According to DD-PBE0 on HSE06 geometries, Zr-site Cr in monoclinic zirconia (charge -1, spin 3/2, about C1 symmetry, nucleus: Cr with 6 O at 1.93 to 2.23 Å, part of the defect and with the most spin) (remark: transition-metal guests' couplings missed their lab check; the orbital term is left out, and may be large) has an A_iso(⁵³Cr) of 31.2 MHz and a ⁵³Cr dipolar hyperfine coupling A_dip (A∥ = A_iso + 2A_dip) of -1.23 MHz.
At the HSE06 level, B-site Cr in cubic boron nitride (charge -1, spin 2, about Cs symmetry, nucleus: Cr with 4 N at 1.84 to 1.87 Å, part of the defect and with the most spin) (remark: transition-metal guests' couplings missed their lab check; the orbital term is left out, and may be large) shows an A_iso(⁵³Cr) of 15.7 MHz and a ⁵³Cr dipolar hyperfine coupling A_dip (A∥ = A_iso + 2A_dip) of 6.75 MHz.
At the DD-PBE0 on HSE06 geometries level, Cr on Al's site in alpha-Al2O3 (space group R-3c) (charge -1, spin 2, about C1 symmetry, nucleus: Cr with 6 O at 1.97 to 2.20 Å, part of the defect and with the most spin) (remark: transition-metal guests' couplings missed their lab check; the orbital term is left out, and may be large) shows an A_iso(⁵³Cr) of 33.3 MHz and a ⁵³Cr dipolar hyperfine coupling A_dip (A∥ = A_iso + 2A_dip) of 7.08 MHz.